r²SCAN run on V_O + 2 H near the a-HfO2/a-In2O3 interface, depth in a-In2O3 = 2.4 Å, relative to interface 1 (remark: one site in one model; a lower structure may be missing; the passivant doesn't stay bonded at the defect; a nearby site is lower; a lower state of another sort isn't counted; not checked against measurements) finished: E_bind (>0 if bound) with respect to 2 separate H_i at 4.9 Å inside a-In2O3, E_F at the a-In2O3 valence-band maximum = -2.12 eV, interstitial-H binding energy (positive if bound) relative to 2 separate H_i 4.9 Å into amorphous In2O3, Fermi energy at the a-In2O3 gap center = -2.12 eV, BE (positive if bound) vs. 2 separate interstitial H 4.9 Å into a-In2O3, E_F set at the a-In2O3 CBM = -2.12 eV